[PET-OMAD-S (machine-learned potential)] triclinic CaTlSbBr3Cl3 (space group P1): transverse sound velocity vt of the polycrystalline aggregate = 1.137 km/s, Debye temperature from elastic constants = 118.0 K
[PET-OMat-S (machine-learned potential)] monoclinic Mg2ZnCd3Se2Te4 (space group C2): transverse sound velocity vt of the polycrystalline aggregate = 1.784 km/s, Debye temperature from elastic constants = 187.2 K
[HSEsol] Mg2B2C (space group C2/m): transverse sound velocity vt of the polycrystalline aggregate = 3.324 km/s, Debye temperature from elastic constants = 473.7 K
[DFT (PBEsol)] tetragonal intermetallic Cu10CoNi (space group I4/mmm): transverse sound velocity vt of the polycrystalline aggregate = 2.570 km/s, Debye temperature from elastic constants = 384.5 K
[PBE0] Rb2PdSeS (space group C2/m): transverse sound velocity vt of the polycrystalline aggregate = 1.825 km/s, Debye temperature from elastic constants = 199.2 K
[SevenNet-0 (machine-learned potential)] tetragonal intermetallic Sc6Co3IrSn2 (space group I4mm): transverse sound velocity vt of the polycrystalline aggregate = 2.183 km/s, Debye temperature from elastic constants = 278.2 K
[r2SCAN meta-GGA] tetragonal ordered Si0.5Ge0.5C (space group P-4m2): transverse sound velocity vt of the polycrystalline aggregate = 6.219 km/s, Debye temperature from elastic constants = 913.0 K
[r2SCAN meta-GGA] In2GaAl2As5 (space group I-4m2): transverse sound velocity vt of the polycrystalline aggregate = 2.800 km/s, Debye temperature from elastic constants = 317.2 K
[DFT (PBEsol)] orthorhombic Hf2SiN (space group Immm): transverse sound velocity vt of the polycrystalline aggregate = 1.998 km/s, Debye temperature from elastic constants = 272.6 K
[DFT (PBEsol)] orthorhombic ordered Sc0.5In0.5N (space group Pmmn): transverse sound velocity vt of the polycrystalline aggregate = 4.173 km/s, Debye temperature from elastic constants = 604.7 K
[DFT (PBEsol)] tetragonal intermetallic MoIr2CuAl4 (space group P4mm): transverse sound velocity vt of the polycrystalline aggregate = 2.835 km/s, Debye temperature from elastic constants = 395.8 K
[PET-OMat-S (machine-learned potential)] monoclinic Ag4TiTe3S (space group Cm): transverse sound velocity vt of the polycrystalline aggregate = 1.494 km/s, Debye temperature from elastic constants = 164.1 K
[PET-MAD-S 1.6 (machine-learned potential)] cubic FrCsAgGaF6 (space group F-43m): transverse sound velocity vt of the polycrystalline aggregate = 1.655 km/s, Debye temperature from elastic constants = 213.0 K
[PET-OMat-S (machine-learned potential)] orthorhombic yttrium manganese nickel germanide Y2Mn3NiGe4 (space group C222): transverse sound velocity vt of the polycrystalline aggregate = 2.773 km/s, Debye temperature from elastic constants = 359.2 K
[DFT (PBEsol)] tetragonal B2NP (space group P-4m2): transverse sound velocity vt of the polycrystalline aggregate = 8.079 km/s, Debye temperature from elastic constants = 1294 K
[PET-OMat-S (machine-learned potential)] Mg2PtAuGa (space group C2/c): transverse sound velocity vt of the polycrystalline aggregate = 1.903 km/s, Debye temperature from elastic constants = 239.8 K
[DFT (PBEsol)] rhombohedral AgBC4PN3 (space group R3m): transverse sound velocity vt of the polycrystalline aggregate = 1.477 km/s, Debye temperature from elastic constants = 184.7 K
[DFT (PBEsol)] EuFeCoP2 (space group I-4m2): transverse sound velocity vt of the polycrystalline aggregate = 3.123 km/s, Debye temperature from elastic constants = 420.8 K
[DFT (PBEsol)] triclinic NaLa2TaS2O4 (space group P1): transverse sound velocity vt of the polycrystalline aggregate = 2.437 km/s, Debye temperature from elastic constants = 309.9 K
[PET-OMat-S (machine-learned potential)] monoclinic potassium thallium lead iodide KTlPbI4 (space group Cm): transverse sound velocity vt of the polycrystalline aggregate = 1.064 km/s, Debye temperature from elastic constants = 98.32 K
[PBEsol+D3(BJ)] trigonal Ga2AlP2As (space group P3m1): transverse sound velocity vt of the polycrystalline aggregate = 3.392 km/s, Debye temperature from elastic constants = 408.4 K
[PET-OMAD-S (machine-learned potential)] orthorhombic Ti3TaNb2W3Al3 (space group Cmm2): transverse sound velocity vt of the polycrystalline aggregate = 2.687 km/s, Debye temperature from elastic constants = 353.7 K
[SevenNet-l3i5+D3(BJ) (machine-learned potential)] monoclinic ordered Al0.5In0.5NbO4 (space group P2): transverse sound velocity vt of the polycrystalline aggregate = 3.313 km/s, Debye temperature from elastic constants = 493.9 K
[DFT (PBEsol)] tetragonal zinc hafnium nitride ZnHfN2 (space group I-42d): transverse sound velocity vt of the polycrystalline aggregate = 2.385 km/s, Debye temperature from elastic constants = 337.6 K